Computed values

RPBE-D3//r2SCAN+rVV10 run on atomic Cl adsorbed on Si0.5Ge0.5(100), with OH on each dimer's Si and H on its Ge, on alternate sides of the row, coverage 0.82 per nm² (remark: not checked against measurements; one random arrangement of the alloy; a bond of the surface opens) finished: adsorption energy E_ads (negative = exothermic) = -2.22 eV, adsorption energy referenced to half a gas-phase Cl2 molecule = -0.92 eV
CCSD(T)//ωB97X-D3(BJ) run on dissociative electron attachment to gas-phase WHF yielding H⁻ and WF (remark: not checked against measurements) finished: thermochemical threshold at 0 K = 2.34 eV
PBEsol run on Al1 As1, Co on the Al site, net charge: -1, number of unpaired electrons: 3 finished: shortest Co–As distance around Co (×4) = 2.35 Å, harmonic cobalt–arsenic stretch constant for the 4 closest arsenic atoms = 5.7 eV/Å²
harmonic transition-state theory on rev-vdW-DF2 run on the reaction SiFI2* → SiI2* + F* on Si-terminated NiSi2(111) (remark: this method missed its lab check on barriers; a reactant or product has no intact minimum) finished: log₁₀ of the forward rate constant k_f (s⁻¹) at 200 °C = 2.8, log₁₀ of the forward rate constant k_f (s⁻¹) at 300 °C = 4.5, log₁₀ of the forward rate constant k_f (s⁻¹) at 400 °C = 5.7
rev-vdW-DF2 run on transition state for H diffusion into Mo(110), θ_H = 10.7 nm⁻² (6 atoms/cell), least-bound adatom between its lowest on-surface minimum and its lowest subsurface minimum at depth ≤ 2.15 Å, rest of the adlayer still adsorbed (remark: the saddle leads to a state with another adatom moved) finished: AIM atomic charge q_H = -0.47 e
scalar-relativistic ωB97M-V run on pair of neutral P and Pb atoms in vacuum, lowest state found, head-on (180° c.m. scattering), c.m. energies (remark: not checked against measurements; lacks spin-orbit coupling, which matters here) finished: closest-approach distance at 1 eV = 1.849 Å, closest-approach distance at 3 eV = 1.763 Å, closest-approach distance at 10 eV = 1.594 Å, closest-approach distance at 30 eV = 1.371 Å, closest-approach distance at 100 eV = 1.087 Å
HSE06 on r2SCAN geometries run on amorphous Ga-Zn-O with Ga:Zn = 1:1, Zn atom (bonded to 4 O; 3.30 Å from the defect) at interstitial H (charge -1; as H on metal; nearest metals Ga at 1.6 Å, Ga at 2.2 Å, Ga at 3.0 Å, Zn at 3.1 Å and Zn at 3.3 Å) (remark: such values missed their lab check; a learned potential made the glass; usually not the lowest form at this charge; the sign means little, as η is near 1) finished: ⁶⁷Zn NMR quadrupolar coupling parameter C_Q = -19.7 MHz
HSE06 (relaxed in HSE06) run on interstitial F in non-crystalline In-Zn oxide of metal ratio In:Zn = 5:1, fluoride site at q = -1, F–In bond lengths 2.21, 2.32 and 2.36 Å, E_F at the CBM, referenced to ½F2 (remark: a learned potential made the glass; not checked against measurements; one site in one model) finished: energy of formation for charge state -1 = -2.99 eV
r2SCAN+rVV10 run on bare TiN(100) surface, C atom (bonded to 2 O, and to N of the surface) of intact adsorbed CO2, surface coverage 0.86 nm⁻² finished: bond length d(C-O) = 1.27 Å, length of the C-N bond to the substrate = 1.40 Å, z − z(top heavy atom of the adsorbate-free surface) = 1.3 Å
PBE0-D3(BJ)//ωB97X-D3(BJ) run on homogeneous gas-phase protolytic reaction between TaI5 and N2H4 producing Ta(NH2NH)I4 and HI (remark: the same calculation in ωB97M-V missed its lab check on activation energies) finished: relative enthalpy ΔH of the singlet TS in step 2 of 2 at 298 K (separated reactants as zero) = -57.1 kJ/mol
harmonic transition-state theory on RPBE//rev-vdW-DF2 run on reaction Ru(dmbd)(CO)3* → Ru(CO)3* + dmbd* on Al-terminated RuAl(100), dmbd: 2,3-dimethylbutadiene (remark: DFT didn't follow the whole path; the reactant is unbound in this method, so this means little) finished: log₁₀ of the forward rate constant k_f (s⁻¹) at 200 °C = 10.3, log₁₀ of the forward rate constant k_f (s⁻¹) at 300 °C = 10.8, log₁₀ of the forward rate constant k_f (s⁻¹) at 400 °C = 11.2
CCSD(T)//ωB97X-D3(BJ) run on gas-phase dissociative electron attachment e⁻ + BMe2(OSiH3) → BMe(OSiH3)⁻ (rearranged) + CH3 (remark: not checked against measurements) finished: thermochemical threshold at 0 K = 2.50 eV
LAK on r2SCAN geometries run on amorphous In2O3, In atom (bonded to 5 O at 1.97 to 2.38 Å), defect-free, quenched sample 4 (remark: such values missed their lab check, which had only other elements; a learned potential made the glass) finished: nuclear quadrupole interaction constant C_Q(¹¹⁵In) = -389 MHz
PBE0-D3(BJ)//ωB97X-D3(BJ) run on gas-phase ion-pair formation e⁻ + Ru(MeCp)H → Ru(MeCp)⁺ + H⁻ + e⁻ (remark: not checked against measurements) finished: thermochemical threshold at 0 K = 8.07 eV
scalar-relativistic r2SCAN run on pair of neutral C and Br atoms in vacuum, screened-to-unscreened ratio of the internuclear potential, for the lowest state found (remark: not checked against measurements) finished: screening function φ(1.5 Å) = -0.000930, screening function φ(1.6 Å) = -0.00160
r2SCAN+rVV10 run on Zn/Zr co-substituted wurtzite AlN with cation-site fractions of 16.7% Zn and 16.7% Zr, (0001) film, +1% biaxial strain, one Al32Zn8Zr8N48 SQS finished: N effective coordination number = 3.8, mean bond length of nitrogen atoms = 1.946 Å
B3LYP-D4/C-PCM run on peracetic acid oxidation of the Ge-H bond of the germanium model cluster GeH2(GeH3)-H in water, microsolvated by 3 additional waters, 1 mol/L etchant, concerted oxidation (remark: this method missed its lab check; B3LYP-D4 and ωB97M-V disagree, so the saddle may be misplaced; ωB97M-V's barriers for Ge and SiGe are far above those from measured etch rates) finished: ΔG at 25 °C from the lower to the upper of the two points defining the ωB97M-V barrier = 90.3 kJ/mol
a collision-limit estimate on ωB97M(2)//PBE0-D3(BJ) run on gas-phase reaction WMeF5 → WF5 + Me (remark: not checked against measurements) finished: log10 of an upper bound on the high-pressure rate constant in s⁻¹ at 200 °C = -3.8, log10 of an upper bound on the high-pressure rate constant in s⁻¹ at 300 °C = 0.0, log10 of an upper bound on the high-pressure rate constant in s⁻¹ at 400 °C = 2.7
LAK run on Nb1 Ni1 Te5 in Cmcm, r2SCAN-optimized geometry with lattice parameters a < b < c (remark: without dispersion, so weakly bound layers or chains may lie too far apart) finished: ρλ along the a axis at constant λ = 21.2 ×10⁻¹⁶ Ω m², (ρ₀λ)_b, constant mean free path = 227 ×10⁻¹⁶ Ω m², ρλ along the c axis at constant λ = 36.9 ×10⁻¹⁶ Ω m², product of bulk resistivity and electron mean free path ρ_0λ (constant λ, conductivity averaged over directions) = 38.1 ×10⁻¹⁶ Ω m²
HSE06+rVV10 on r2SCAN+rVV10 geometries run on one Pt atom on a perfect GaSe monolayer without a substrate (remark: the same calculation in r2SCAN+rVV10 missed its lab check) finished: E_ads at the most favorable site, referenced to the isolated atom, positive for binding = 5.28 eV, relative energy of the permeation transition state (reference: isolated atom) = -3.12 eV
r2SCAN+rVV10 run on fully H-covered Ge(111) surface (one terminal H per first-layer Ge), band of the bend of GeH bonded to three Ge (18 modes per cell), supercell cross-section 1.2 nm² (remark: not checked against measurements; this method's intensities are noisy on Si and Ge, and weak ones by twofold or more) finished: infrared intensity per cell for polarization perpendicular to the surface = 0.1 km/mol
HSE06 on r2SCAN+rVV10 geometries run on tetragonal polymorph of HfO2 (P42/nmc), unstrained finished: theoretical band-gap energy = 6.4 eV
r²SCAN run on a-InGaZnO4 model prepared by cooling at 270 K/ps, O atom (bonded to 3 In and 1 Zn; 2.93 Å from the defect) at an O vacancy (charge 0; the missing O was bonded to 1 In, 1 Ga and 1 Zn; nearest metals Ga at 1.6 Å, In at 2.4 Å, Zn at 2.5 Å, Zn at 2.8 Å and In at 3.0 Å) (remark: such values missed their lab check; a learned potential made the glass; it may ionize in a larger cell) finished: ¹⁷O quadrupole coupling C_Q (eQV_zz/h) = 1.70 MHz, EFG tensor asymmetry = 0.33
PBE0-D3(BJ) run on gaseous Al(CH3CH(CH2)CH3)2(iPr-amd), iPr-amd: N,N'-diisopropylacetamidinate finished: Al–C(ligand) bond length at the Al centre = 1.976 Å, Al–N(ligand) bond length at the Al centre = 1.94 Å, IAO atomic charge at the Al center = 1.06 e, Q_Bader(Al), central atom = 2.38 e